At the HSE06 level, oxygen-site phosphorus in α-quartz SiO₂ (#154) (charge +1, spin 1, about C1 symmetry, nucleus: O with 2 Si at 1.60 to 1.63 Å, 3.02 Å from the atom with the most spin) (remark: the ground state is unsure) shows a smallest-magnitude principal value of the ¹⁷O hyperfine tensor of -7.79 MHz, a ¹⁷O A-tensor eigenvalue of intermediate magnitude of -8.33 MHz, a ¹⁷O principal hyperfine coupling constant (largest in magnitude) of -16.6 MHz and a core correction A1c to the ¹⁷O Fermi-contact hyperfine coupling of 2.19 MHz.
At the HSE06 level, the complex formed by fluorine at an interstitial site and hydrogen at an interstitial site in monoclinic HfO₂ (#14) (charge +1, spin 1/2, about C1 symmetry, nucleus: O with 1 F at 2.12 Å, 3 Hf at 2.17 to 2.22 Å and 1 O at 2.23 Å, with the most spin) shows a smallest-magnitude principal value of the ¹⁷O hyperfine tensor of 49.0 MHz, a ¹⁷O A-tensor eigenvalue of intermediate magnitude of 49.4 MHz, a ¹⁷O principal hyperfine coupling constant (largest in magnitude) of -296 MHz and a core correction A1c to the ¹⁷O Fermi-contact hyperfine coupling of 98.6 MHz.